First-principles data

Q: What does MACE-MPA-0 (machine-learned potential) give for a neutral oxygen monovacancy (site 3 of 5) in GeIn$_{2}$O$_{7}$Si in Cm, no. 8 (33 atoms per supercell, pure elements as reference)?
A: The formation energy is 4.15 eV.

Q: What does PET-MAD-S 1.6 (machine-learned potential) give for a neutral barium monovacancy in ordered Ba$_{0.5}$Sr$_{0.5}$Si$_{2}$ in P2/m, no. 10 (24 atoms per supercell, pure elements as reference)?
A: The formation energy is 2.18 eV.